Computed values

According to r²SCAN, a complex of a C interstitial and the vacancy (Cᵢ–V(Cu)) in Cu (Fm-3m) (remark: not checked against measurements) has a site energy of C relative to its most favourable site, E_f − E_f,min of 1.02 eV.
At the RPBE level, the rearranged defect that began as C on Al's site in NiAl (Pm-3m) (remark: not checked against measurements; a host atom left its site as it relaxed) shows a formation energy relative to the most stable C site in the extreme Ni-rich limit, where a native defect has zero formation energy of 0.00 eV, a formation energy relative to the most stable C site in the extreme Al-rich limit, where a native defect has zero formation energy of 1.05 eV and a formation energy relative to the most stable C site, at the midpoint of the chemical potential range of 0.28 eV.
According to RPBE, a complex of a C interstitial and a Nb-site vacancy (Cᵢ–V(Nb)) in NbSi₂ (P6₂22) (in a hole beside the vacant site) (remark: not checked against measurements) has a formation energy relative to the most stable C site in the extreme Nb-rich limit, where a native defect has zero formation energy of 4.03 eV, a formation energy relative to the most stable C site in the extreme Si-rich limit, where a native defect has zero formation energy of 0.00 eV and a formation energy relative to the most stable C site, at the midpoint of the chemical potential range of 1.32 eV.
According to r²SCAN, a complex of a C interstitial and a Ti-site vacancy (Cᵢ–V(Ti)) in Al₃Ti (I4/mmm) (tetragonal D0_22-ordered, space group I4/mmm (No. 139)) (remark: not checked against measurements; probably only metastable against splitting into two defects) has a formation energy relative to the most stable C site in the extreme Al-rich limit, where a native defect has zero formation energy of 0.91 eV, a formation energy relative to the most stable C site in the extreme Ti-rich limit, where a native defect has zero formation energy of 2.90 eV and a formation energy relative to the most stable C site, at the midpoint of the chemical potential range of 1.90 eV.
At the r²SCAN level, a complex of a C interstitial and a Lu-site vacancy (Cᵢ–V(Lu)) in LuSi (Cmcm) (in a hole beside the vacant site) (remark: not checked against measurements; probably only metastable against splitting into two defects) shows a formation energy relative to the most stable C site in the extreme Lu-rich limit, where a native defect has zero formation energy of 5.74 eV, a formation energy relative to the most stable C site in the extreme Si-rich limit, where a native defect has zero formation energy of 1.14 eV and a formation energy relative to the most stable C site, at the midpoint of the chemical potential range of 2.92 eV.
According to PBEsol, a complex of a C interstitial and an Al-site vacancy (Cᵢ–V(Al)) in Al₂Ti (Cmmm) (Al vacancy at the 4j site, setting with a < b) (remark: not checked against measurements) has a formation energy relative to the most stable C site in the extreme Al-rich limit, where a native defect has zero formation energy of 2.23 eV, a formation energy relative to the most stable C site in the extreme Ti-rich limit, where a native defect has zero formation energy of 1.50 eV and a formation energy relative to the most stable C site, at the midpoint of the chemical potential range of 1.86 eV.
According to PBEsol, a complex of a C interstitial and a Mo-site vacancy (Cᵢ–V(Mo)) in Al₈Mo₃ (C2/m) (vacancy on the 4i Mo site, in a hole beside the vacant site, cell with β = 101°) (remark: not checked against measurements) has a formation energy relative to the most stable C site in the extreme Al-rich limit, where a native defect has zero formation energy of 0.41 eV, a formation energy relative to the most stable C site in the extreme Mo-rich limit, where a native defect has zero formation energy of 2.85 eV and a formation energy relative to the most stable C site, at the midpoint of the chemical potential range of 1.63 eV.
According to r²SCAN, the rearranged defect that replaces one Au with C in AuAl (P2₁/m) (cell_angle_beta 92) (remark: not checked against measurements; a lower pair with a displaced host atom isn't counted) has a formation energy relative to the most stable C site in the extreme Au-rich limit, where a native defect has zero formation energy of 0.08 eV, a formation energy relative to the most stable C site in the extreme Al-rich limit, where a native defect has zero formation energy of 0.08 eV and a formation energy relative to the most stable C site, at the midpoint of the chemical potential range of 0.08 eV.